DFT results

Formula & Symmetry & Method & Density of states at the Fermi energy [per eV per atom] \\
\hline
La$_2$CuMnSe$_5$ & No. 36 & r²SCAN & 0.49 \\
CaPtAl$_4$Ge$_2$ & No. 166 & r²SCAN & 0.30 \\
Zr$_6$CP$_2$ & No. 12 & r²SCAN & 0.65 \\
AuGa$_2$Se$_4$ & No. 111 & r2SCAN+rVV10 & 0.50 \\
Hg$_2$InSe & No. 12 & r2SCAN+rVV10 & 0.012 \\
Ni$_{12}$InSb$_3$ & No. 123 & r²SCAN & 0.53 \\
Cu$_2$NiSnSe$_4$ & No. 5 & r²SCAN & 0.11 \\
CaNi2RuGa4 & R-3m & r²SCAN & 0.47 \\